Calculated properties

compound & symmetry & system & theory & remark & result & experiment \\
\hline
Sc$_{29}$S$_{35}$ & R$\bar{3}$ & - & r2SCAN & - & net moment 0.0 μB/atom & - \\
Ta$_{4}$Mg$_{5}$O$_{15}$ (001) surface & P1 & - & r2SCAN & - & surface energy 1.0 J/m2 & - \\
Ga$_{15}$MnAs$_{15}$Se & R3m & - & r2SCAN & - & theoretical band gap 0.8 eV & - \\
Sn$_{2}$Pd$_{2}$TiSc (112) surface & P$\bar{4}$m2 & - & LDA & - & surface energy 1.6 J/m2 & - \\
Cd$_{2}$SiAs$_{2}$Br$_{2}$ & I$\bar{4}$2d & - & HSE06 & - & theoretical least direct gap 1.45 eV; theoretical band gap with spin-orbit coupling 1.43 eV & - \\
Zn4PS2Br & Pmn21 & - & r2SCAN & - & net moment 0.0 μB/atom & - \\
Pt$_{2}$SbTe$_{3}$ & R$\bar{3}$ & - & r2SCAN & - & density 10.27 g/cm³; energy above competing phases 137 meV/atom; cohesive energy 3.77 eV/atom; states at Fermi level 0.48 per eV per atom & - \\
trigermanium tetranitride & P$\bar{6}$ & - & HSE06 & - & theoretical least direct gap 2.95 eV & - \\
Ta$_{16}$Al$_{7}$LiO$_{48}$ & Fmmm & - & r2SCAN & the magnetic order is undecided & largest atomic moment 0.18 μB; magnetisation 0.00 T; lead of parallel spins over the best other order -1 meV per magnetic atom & - \\
TaSiAs & P4/nmm & - & r2SCAN & - & density 9.77 g/cm³; energy above competing phases -48 meV/atom; cohesive energy 5.71 eV/atom; states at Fermi level 0.24 per eV per atom & - \\
ZrGe8Si3Se24 & P1 & - & r2SCAN+rVV10 & - & bulk modulus 23 GPa & - \\
CdCa$_{3}$Se$_{4}$ & Pm$\bar{3}$m & - & HSE06 & - & theoretical least direct gap 0.62 eV; theoretical band gap with spin-orbit coupling 0.41 eV & - \\
Ru$_{2}$USi$_{2}$ & I4/mmm & - & r2SCAN & - & shear modulus 92 GPa; Young's modulus 234 GPa & - \\
Pd$_{2}$Li$_{3}$H$_{3}$ & I4/mmm & - & r2SCAN & - & volume 10 Å³/atom & - \\
Nb$_{4}$TiHf$_{2}$C$_{5}$ & P3m1 & - & r2SCAN & - & energy of formation -0.8 eV/atom & - \\
K2Al2Sb2O9 & P-3c1 & (10-12) surface & r2SCAN & - & surface energy 0.6 J/m2 & - \\
BeNaAsO$_{4}$ (112) surface & I$\bar{4}$ & - & r2SCAN & - & surface energy 0.9 J/m2 & - \\
Mn$_{8}$LuSr$_{7}$Se$_{8}$O$_{48}$ & P1 & - & r2SCAN+U & - & bulk modulus 122 GPa & - \\
calcite-type ScBO3 & R-3c & - & r2SCAN & - & density 3.44 g/cm³; energy above competing phases -18 meV/atom; cohesive energy 7.02 eV/atom & density 3.45 g/cm³ (calcite type) \\
InSb$_{2}$Se & P$\bar{1}$ & - & r2SCAN+rVV10 & - & volume 33 Å³/atom & - \\
ordered Ba$_{1.5}$Ca$_{0.5}$AsF & P2$_{1}$ & - & HSE06+D3 & - & theoretical band gap 2.2 eV & - \\
Au$_{4}$Ge$_{3}$P$_{5}$ & P1 & - & r2SCAN & - & density 8.16 g/cm³; energy above competing phases 35 meV/atom; cohesive energy 3.66 eV/atom; states at Fermi level 0.17 per eV per atom & - \\
Sc$_{27}$NaSb$_{6}$N$_{24}$ & P31m & - & PBEsol & - & net moment 0.0 μB/atom & - \\
Be$_{6}$MgN$_{4}$ & P$\bar{3}$m1 & - & r2SCAN & - & theoretical band gap 0.0 eV & - \\
Ti$_{8}$YbO$_{6}$ & P2/m & - & r2SCAN & - & shear modulus 111 GPa; Young's modulus 272 GPa & - \\
N$_{3}$H$_{12}$NaSn$_{4}$F$_{12}$ (010) surface & P1 & - & r2SCAN & - & surface energy 0.2 J/m2 & - \\
Ni$_{12}$Mg$_{2}$P$_{7}$ (10$\bar{1}$0) surface & P$\bar{6}$ & - & RPBE & - & adsorption energy of C by RPBE 2.85 eV; adsorption energy of O by RPBE -0.58 eV; adsorption energy of C less that of O by RPBE 3.43 eV & - \\
ordered SrHf$_{0.25}$Ti$_{0.75}$O$_{3}$ & P4/mnc & - & HSE06 & - & volume 12 Å³/atom & - \\
Na2NbI6 & R-3 & - & r2SCAN+rVV10 & - & density 4.55 g/cm³; energy above competing phases 35 meV/atom; cohesive energy 2.91 eV/atom & - \\
Bi$_{8}$Ru$_{2}$Ti$_{18}$CsO & P$\bar{3}$m1 & - & r2SCAN+rVV10 & - & volume 21 Å³/atom & - \\
VO(AsO4) & P4/nmm & - & r2SCAN+rVV10 & - & theoretical band gap 2.1 eV & - \\
CdTl$_{2}$O$_{2}$ & R$\bar{3}$m & - & an optimally tuned hybrid with spin-orbit coupling & - & theoretical band gap 1.1 eV & - \\